[LAK on r2SCAN geometries] amorphous InGaZnO4 of low density (5.24 g/cm³), O atom (neighbours Zn at 2.01 Å (which has 4 O), Zn at 2.01 Å (4 O), In at 2.15 Å (6 O), In at 2.24 Å (6 O); 2.38 Å from the defect) at an O vacancy (charge +2; the missing O was bonded to 2 In and 1 Zn; nearest metals In at 2.0 Å, In at 2.1 Å, Zn at 2.3 Å, Ga at 3.1 Å and Zn at 3.2 Å) (remark: such values missed their lab check; a learned potential made the glass; includes a lasting rearrangement of the glass): NQCC C_Q for ¹⁷O = -2.22 MHz, asymmetry parameter η of the electric field gradient tensor = 0.63